Calculated properties

- polar orthorhombic (Pca21) ZrO2 with Lu on 6.25% of the cation sites and compensating vacancies on 1.56% of the O sites, (001) film at -2% biaxial strain, one quasi-random Zr30Lu2O63 cell, uniform polarization reversal through the tetragonal structure: DFT-PBEsol (remark: the same calculation in r2SCAN+rVV10 missed its lab check; real films switch at far lower fields) homogeneous-switching coercive field from the path's steepest slope, forward 7.6 MV/cm, ideal coercive field from the steepest point of the switching energy profile, backward 7.1 MV/cm
- gaseous Ru(PF3)4, name: tetrakis(trifluorophosphine)ruthenium: G0W0@ωB97X-D3(BJ)//ωB97X-D3(BJ) (remark: not checked against measurements) ionization energy of occupied level 1, counted from the highest, degenerate levels grouped 8.4 eV, ionization energy of occupied level 2, counted from the highest, degenerate levels grouped 9.2 eV, ionization energy of occupied level 3, counted from the highest, degenerate levels grouped 10.0 eV, ionization energy of occupied level 4, counted from the highest, degenerate levels grouped 10.9 eV, ionization energy of occupied level 5, counted from the highest, degenerate levels grouped 12.6 eV, ionization energy of occupied level 6, counted from the highest, degenerate levels grouped 13.1 eV
- monoclinic HfO2 [P21/c], S on O's site next to Ta on Hf's site, charge 0, spin 1/2, on the O site with 3 Hf at a mean 2.08 Å, about C1 symmetry: r²SCAN on HSE06 geometries summed spin population Σρ(Hf) 0.10 electrons, summed spin population Σρ(O) 0.24 electrons, summed spin population Σρ(S) 0.03 electrons, summed spin population Σρ(Ta) 0.63 electrons
- Al4Sb3As [P-43m], Mn_Al center, ordered alloy: DD-RSH-CAM (remark: not converged with the cell's size; spin-orbit coupling matters here, and is left out; less sure for a partly filled d or f shell; this method missed its lab check) (0/-) defect level above the top of the valence band 0.16 eV, (0/-) defect level below the bottom of the conduction band 1.32 eV
- chlorine-terminated silicon (111) with one chlorine atom on each outermost silicon atom, O atom (in O2Ru; bonded to Ru) of reacted RuO4 (split into ClO2Ru (with Cl from the slab, on Si) and 2 × O (on Si)), adsorbate coverage of 0.87 per nm²: r²SCAN on r²SCAN+rVV10 geometries (remark: other products may be lower) initial-state Bader charge of O (no core hole) -0.52 e
- aqueous [Zr(C2O4)2(OH)(H2O)3]⁻ ion, dodecahedral, singlet, ligand bound by 4 carboxyl O; ligand, in any protonation state: oxalate: B3LYP-D4/C-PCM with 12 explicit outer waters average distance from zirconium to the coordinated carboxyl oxygen 2.209 Å, average Zr–O(hydroxide) bond length 2.088 Å, Zr–water bond distance (avg.) 2.299 Å, nHB donated to outer-shell waters 4, number of hydrogen bonds donated to the solute by outer-shell water molecules 7
- gas-phase dissociation YEt2(NH2) → YEt(NH2) + C2H5: r²SCAN-D4//ωB97X-D3(BJ) (remark: not checked against measurements) bond dissociation energy D_0 2.54 eV
- cubic diamond (carbon), nearest-neighbor V_C–S_C pair, charge -1, spin 1/2, about D3d symmetry, nucleus: C with 4 C at 1.54 to 1.56 Å, 4.42 Å from the atom with the most spin, mean of 6 alike: r²SCAN on HSE06 geometries atomic spin population (Voronoi partitioning) 0.009 electrons